When an N dangling bond (backed by three Ga) near the interface of SiO2 on the polar faces of GaN (1.0 Å into the GaN from interface 2, the N face, (000-1), of GaN against SiO2) is calculated with DFT-r2SCAN (remark: one site in one model; shallow levels aren't counted), the thermodynamically stable charge state for E_F at the GaN valence band maximum is 0.00 e and the stable charge state at the CBM of GaN is -1 e.
When V_N near the Si₃N₄/GaN interface on the polar faces of GaN (1.5 Å into amorphous Si₃N₄ from interface 1 (Ga face, (0001), of GaN), site bonded to 1 Ga + 2 Si) is calculated with DFT-HSE06 (remark: one site in one model; shallow levels aren't counted; the defect moves or rebonds away from this site), the thermodynamically stable charge state for E_F at the GaN valence band maximum is 1 e and the stable charge state at the CBM of GaN is -1 e.